Simulation summary

[DD-r²SCAN] HfZrO₄ (Pc), point defect Cr_Hf, spin-polarized, total moment 1 μB at charge state +1 and 2 μB at charge state 0 (remark: the host also self-traps holes; from an extrapolated curve; such barriers missed their lab check, and real ones can be far lower): classical barrier to hole trapping by the defect in charge state 0, from configuration-coordinate curves = 0.00 eV
[binary-encounter-Bethe (BEB) theory on G0W0 levels//ωB97X-D3(BJ)] gaseous SiCl3(OiPr), name: trichloro(isopropoxy)silane (remark: not checked against measurements): peak position of the electron-impact ionization cross section = 74 eV